Calculated properties

With a learned potential, on a structure that it relaxed and DFT didn't, we obtain for alumotantite (aluminium tantalate) (partner: Ni(111)) a work of adhesion to Ni(111) by a learned potential, on a structure that it relaxed and DFT didn't of 1.33 J/m², a wetting ratio with Ni(111) by a learned potential, on a structure that it relaxed and DFT didn't of 0.28 and an energy of the interface with Ni(111) by a learned potential, on a structure that it relaxed and DFT didn't of 2.59 J/m².